Computed values

A chlorine–gallium defect pair (Cl_C–Ga_Si) in 4H-SiC (4H polytype, charge 0, Cs symmetry, atom: the defect's Cl, with 3 Si and 1 Ga as neighbours) was studied in r²SCAN, where its on-site force constant (stiffest axis, with all other atoms held) equals 12.6 eV/Å², its on-site force constant (middle axis, with all other atoms held) equals 11.9 eV/Å² and its on-site force constant (softest axis, with all other atoms held) equals 9.04 eV/Å².